rhombohedral Ba3O12PbSn4 (R3m)
functional: r2SCAN
total magnetic moment per atom: 0.00 μB/atom

tetragonal Mg2Ru2Ti (I4/mmm)
functional: r2SCAN
remark: the magnetic order is undecided
total magnetic moment per atom: 0.08 μB/atom

rock-salt yttrium monosulfide
functional: r2SCAN
total magnetic moment per atom: 0.00 μB/atom

monoclinic C5Sc4Ta2 (C2/m)
functional: r2SCAN
remark: the magnetic order is undecided
total magnetic moment per atom: 0.05 μB/atom

monoclinic F8Y2Zn (P21/c)
functional: r2SCAN
total magnetic moment per atom: 0.00 μB/atom

tetragonal Cu3NaS2 (I-42d)
functional: r2SCAN
total magnetic moment per atom: 0.00 μB/atom

B7O3N5 (P-6m2)
functional: r2SCAN
total magnetic moment per atom: 0.00 μB/atom

orthorhombic Cd2Cu2GeS10Zn5 (Pmm2)
functional: r2SCAN+rVV10
total magnetic moment per atom: 0.00 μB/atom

hexagonal AlB4Ir2Ti3 (P63/mmc)
functional: r2SCAN
total magnetic moment per atom: 0.00 μB/atom

monoclinic Cs2GeTe3 (C2/m)
functional: HSE06
total magnetic moment per atom: 0.00 μB/atom

monoclinic GaIn7S8 (Pm)
functional: r2SCAN+rVV10
total magnetic moment per atom: 0.00 μB/atom

triclinic Ba2MoNi8O32Sr2V7 (P1)
functional: r2SCAN+U
total magnetic moment per atom: 0.00 μB/atom